Calculated properties

Task: estimate the GGA-PBEsol result for Mn3As (Pm-3n).
Answer: heat of formation -0.02 eV atom⁻¹

Task: estimate the SevenNet-l3i5 (machine-learned potential) result for Cr2AsTe6 (P-31m) (remark: doubtful: it relaxed to a cell whose proportions differ from the given one's by over 8%).
Answer: heat of formation -0.17 eV atom⁻¹